Formula; Space group; Case; Method; Result
ZrSSe; P3m1; sheet, 3 layers; rev-vdW-DF2; hole mass (harmonic mean over directions) 0.211 m_e
aluminium tantalate (AlTaO4); No. 12; (110) surface, film 3.6 angstroms in thickness; PET-OMat-S (machine-learned potential); surface energy 0.74 J/m2
CoIrSi4; P4/mmm; (101) surface, 9.6 Å film; GGA-PBE; density of states within about 0.2 eV of the Fermi level 0.509 states/eV per atom
alpha-WB; I41/amd; (110) surface, 5.5 Å film; PET-OMat-S (machine-learned potential); surface energy 2.57 J/m2
La2O3; P-3m1; neutral O vacancy (4-fold site), under -1% of biaxial strain in the (0001) plane, 30-atom cell; GGA-PBEsol; "mean outward shift of the defect site's first shell of neighbours 0.067 Å; largest shift of a host atom 0.139 Å"
Ta3Ge4Si2; No. 21; -; PET-OMAD-S (machine-learned potential); volume 15.3 Å³/atom
Cd2ZnSSe2; I-4m2; neutral S interstitial, 30-atom cell; r²SCAN; largest shift of a host atom 1.183 Å
perovskite calcium tin oxide; -; (001) surface, film 8.4 angstroms in thickness; LDA; electron affinity 5.02 eV